## Ag₄CuSi in P4/mmm, #123
r²SCAN+SOC results
cell volume per atom: 18.0 Å^3/atom

## monoclinic AlNbO₄, uniaxially strained by +3% along [010]
HSE06 results
computed bandgap: 5.02 eV

## SrCa₂AuN in P4/mmm, #123
PBEsol results
cell volume per atom: 23.3 Å^3/atom

## AlB₂P₂As in Imm2, #44
PBE0 results
computed bandgap: 1.69 eV